Simulation summary

When ZnGeSiO5 in P21 is calculated with r2SCAN+rVV10, the D_calc is 3.84 g/cm3, the formation energy ΔE_cp relative to the most competing phases is 69 meV per atom and the cohesive energy per atom is 5.33 eV atom⁻¹.
When Ag2Ti2O5 in C2/m (treated as non-magnetic) is calculated with DFT-r2SCAN, the D_calc is 5.83 g/cm3 and the cohesive energy per atom is 5.55 eV atom⁻¹.
We ran DFT-r2SCAN on Be2SiO4 in Pnma (no spin) and found that its D_calc is 2.99 g/cm3 and its cohesive energy per atom is 6.29 eV atom⁻¹. Experimentally, Be2SiO4 (phenakite, R-3) has a density of 2.95 g/cm³ (from specific gravity).
When AgMoPO4F2 in P-1 is calculated with r2SCAN+rVV10, the D_calc is 4.69 g/cm3, the formation energy ΔE_cp relative to the most competing phases is 44 meV per atom, the cohesive energy per atom is 4.99 eV atom⁻¹ and the electronic DOS g(E_F) is 0.06 per eV per atom.
When IrTa2O7 in Pnma is calculated with r2SCAN+rVV10, the D_calc is 9.60 g/cm3, the formation energy ΔE_cp relative to the most competing phases is 57 meV per atom, the cohesive energy per atom is 6.85 eV atom⁻¹ and the electronic DOS g(E_F) is 0.07 per eV per atom.
We ran r2SCAN+rVV10 on silver astatide in F-43m and found that its D_calc is 7.03 g/cm3.
We ran r2SCAN+rVV10 on NiSi2S5 in P-1 and found that its D_calc is 2.88 g/cm3, its formation energy ΔE_cp relative to the most competing phases is 100 meV per atom, its cohesive energy per atom is 4.34 eV atom⁻¹ and its electronic DOS g(E_F) is 0.14 per eV per atom.
We ran DFT-r2SCAN on Y2Si in I4/mmm and found that its D_calc is 4.16 g/cm3, its formation energy ΔE_cp relative to the most competing phases is 221 meV per atom, its cohesive energy per atom is 4.78 eV atom⁻¹ and its electronic DOS g(E_F) is 0.67 per eV per atom.
We ran DFT-r2SCAN on Y3Co13Al2 in Cmmm and found that its D_calc is 7.03 g/cm3, its formation energy ΔE_cp relative to the most competing phases is 27 meV per atom, its cohesive energy per atom is 4.68 eV atom⁻¹ and its electronic DOS g(E_F) is 0.59 per eV per atom.
We ran DFT-HSE06 on Li6Tc3N6HF2 in P63/mcm and found that its D_calc is 4.46 g/cm3 and its formation energy ΔE_cp relative to the most competing phases is 175 meV per atom.
When Th4Pt3AuCdBi in Pm is calculated with DFT-r2SCAN, the D_calc is 13.59 g/cm3, the formation energy ΔE_cp relative to the most competing phases is 6 meV per atom, the cohesive energy per atom is 5.80 eV atom⁻¹ and the electronic DOS g(E_F) is 0.48 per eV per atom.
When TaGa2Ge2 in P4_2/m is calculated with DFT-r2SCAN, the D_calc is 9.50 g/cm3, the formation energy ΔE_cp relative to the most competing phases is 226 meV per atom, the cohesive energy per atom is 4.21 eV atom⁻¹ and the electronic DOS g(E_F) is 0.33 per eV per atom.